Calculated properties

FeCuFrF6 (P1, no. 1) by r2SCAN+U shifted to the HSE06 gap -> refractive index (589 nm, 14° from c) 1.54, refractive index at 589 nm in a direction 37° from the b axis 1.57, index of refraction at 3° to the a-axis for a wavelength of 589 nm 1.59
InGdBa2Se5 (Cmc21, no. 36) by r2SCAN+rVV10 shifted to the HSE06 gap -> real part of the refractive index for E ∥ a at 589 nm 2.79, b-axis refractive index at 589 nm 2.68, n (E ∥ c, λ = 589 nm) 2.77